Simulation summary

At the PBEsol+DMFT level, Hf2N4NbV in Cm, monoclinic shows a largest lasting moment of a d shell in the paramagnet of 0.445 μB and a largest instantaneous moment of a d shell of 1.771 μB.
According to PBEsol+DMFT, the GaLa2Pd (110) surface in P4/mmm, tetragonal (5.1 Å film) has a largest lasting moment of a d shell in the paramagnet of 0.018 μB, a largest instantaneous moment of a d shell of 0.770 μB and a mass enhancement of the quasiparticles of 1.004.